DFT results

Calculations on antimony replacing a dangling-bond germanium atom back-bonded to three germanium atoms close to the Ge(001)–GeO2 interface (1.4 Å deep in Ge, measured from interface 2) with DFT-HSE06 (remark: one site in one model; not checked against measurements) yield a passivation reaction energy (negative if exothermic) exchanging atoms with rhombohedral Sb and Ge (Fermi level at mid-gap of Ge) of -0.57 eV.